{"formula": "non-crystalline RuO₂ skin on Ru(0001) carrying 3.8 OH groups per nm² (native oxide of ruthenium, modelled)", "case": "tetrakis(ethylmethylamido)hafnium adsorbed, supercell area of 1.57 nm²", "xc": "r2SCAN+rVV10", "remark": "a lower, reacted state exists; includes a change of the surface's moments; includes a rearrangement of the surface; one patch of a glass that a learned potential made", "nearest-neighbor distance from the molecule's Hf to surface O [angstrom]": 2.17, "nearest-neighbor distance from the molecule's N to surface Ru [angstrom]": 2.02, "maximum adsorption-induced Hf–N bond stretching in the molecule [%]": 18, "sum of the Bader net atomic charges over the adsorbed molecule [e]": 0.94}
{"formula": "amorphous WO₃ with 4.1 OH/nm² (model of the native oxide on W)", "case": "HfCl4 adsorbed on a full inhibitor layer of 3-hexyne (bound by hexyne + H* → C6H11*; 2.7 per nm²), supercell area of 1.46 nm²", "xc": "r2SCAN+rVV10", "remark": "one patch of a glass that a learned potential made", "nearest-neighbor distance from the molecule's Hf to surface O [angstrom]": 2.16, "h(Hf) of the precursor above the uppermost heavy atom of the unperturbed layer [angstrom]": -1.2, "sum of the Bader net atomic charges over the adsorbed molecule [e]": -0.04}
{"formula": "amorphous SiO2 with 4.1 OH per nm²", "case": "HfCl4 adsorbed on a full inhibitor layer of (dimethylamino)dimethyl(3,3,3-trifluoropropyl)silane (bound by SiMe2(C2H4CF3)(NMe2) + H* → SiC5H10F3* + C2H7N; 2.1 per nm²), less one molecule per cell,, 1.45 nm² cell", "xc": "r2SCAN+rVV10", "remark": "one patch of a glass that a learned potential made; the slab has a lower form", "nearest-neighbor distance from the molecule's Hf to surface O [angstrom]": 2.38, "h(Hf) of the precursor above the uppermost heavy atom of the unperturbed layer [angstrom]": -2.8, "sum of the Bader net atomic charges over the adsorbed molecule [e]": -0.02}